Formula & Symmetry & System & Functional & Remark & Result \\
\hline
chalcopyrite N2SiZn & - & - & HSE06 & without LO-TO splitting & highest Γ-point phonon frequency 903 1/cm \\
OSc3Ta & Pm-3m & - & r2SCAN+D3(BJ) & - & formation energy from the elements -1.14 eV atom⁻¹ \\
SSeZr & R-3m & - & optB88-vdW & - & calculated direct band gap 1.213 eV \\
ClCs5F4 & C2/m & strained +2.25% in shear between [100] and [010] & HISS+SOC & - & calculated band-gap energy 7.18 eV \\